First-principles data

AlInGa4SeS5 [Cm]
functional: r2SCAN+D3(BJ)
volume per atom: 22.9 A^3/atom

Zn4CdSe2Te3 [Cm, no. 8], neutral Zn monovacancy (site 3 of 4), 30 atoms per supercell, pure elements as reference
functional: DFT (LDA)
remark: doubtful: it includes the strain energy of another functional's geometry
formation energy E_f: 2.45 eV

Sr3SSe2 [P-3m1, no. 164], neutral Se antisite on the S site, 24 atoms per supercell, pure elements as reference
functional: DFT-HSE06
formation energy E_f: 0.15 eV

Li2TiO3 [C2/c]
functional: SevenNet-l3i5 (machine-learned potential)
volume per atom: 8.9 A^3/atom